First-principles data

With r²SCAN+D3(BJ), we obtain for MgCdZn3Se5 in R3m a mean electron mass of 0.14 m_e.
Calculations on ZrHfS3Se in No. 6 with r²SCAN+D3(BJ) (remark: doubtful) yield a mean electron mass of 0.64 m_e.
Calculations on Ga2CaSiN4 in No. 121 with TASK yield a mean electron mass of 0.25 m_e.
With r2SCAN, we obtain for BiLi2SbO4 in No. 10 a mean electron mass of 0.41 m_e.
With PBEsol+SOC, we obtain for Cs2AuH5 (cesium gold hydride) in No. 107 a mean electron mass of 0.78 m_e.
Calculations on NaAgTe in P63/mmc with MVS yield a mean electron mass of 0.16 m_e.
Calculations on ZrHfGe2O8 in No. 119 with r²SCAN+D3(BJ) yield a mean electron mass of 0.53 m_e.
With PBEsol, we obtain for Sr3As2 (strontium arsenide) in No. 164 a mean electron mass of 0.42 m_e.
Calculations on NbCs2O3F in No. 107 with vdW-DF3-opt1 yield a mean electron mass of 0.44 m_e.
With PBEsol, we obtain for Cd2TlBO3BrCl in No. 146 a mean electron mass of 0.83 m_e.
Calculations on La3BiO3 (lanthanum bismuth oxide) in No. 12 with PBEsol (remark: doubtful) yield a mean electron mass of 0.79 m_e.
Calculations on Cd2SbAsS4Br2 in Cm with EV93 yield a mean electron mass of 0.61 m_e.
Calculations on LuInGa2N4 (lutetium indium gallium nitride) in No. 156 with mBEEF yield a mean electron mass of 0.16 m_e.
With MS1, we obtain for InBN2 in I-42d a mean electron mass of 0.31 m_e.
Calculations on Mg3PBr3 in Pm-3m with LDA yield a mean electron mass of 0.27 m_e.
Calculations on In3CuSb2Te2 in No. 115 with HISS yield a mean electron mass of 0.06 m_e.
Calculations on Na3Li5S4 in Pm with PBEsol yield a mean electron mass of 0.35 m_e.
With r2SCAN, we obtain for half-Heusler PtHfGe a mean electron mass of 0.99 m_e.
With MS1, we obtain for Ca4Te3O in No. 221 a mean electron mass of 0.38 m_e.
With r²SCAN+D4, we obtain for MgCdZn2O4 (magnesium cadmium zinc oxide) in No. 111 a mean electron mass of 0.22 m_e.
Calculations on Li2K2SSe in No. 99 with PBEsol yield a mean electron mass of 0.30 m_e.
Calculations on SrCs2I3Cl in No. 71 with HLE17 yield a mean electron mass of 0.42 m_e.
Calculations on CsBeAs (cesium beryllium arsenide) in No. 187 with WC yield a mean electron mass of 0.33 m_e.
Calculations on RbLuTe2 (rubidium lutetium telluride) in No. 194 with r2SCAN yield a mean electron mass of 0.47 m_e.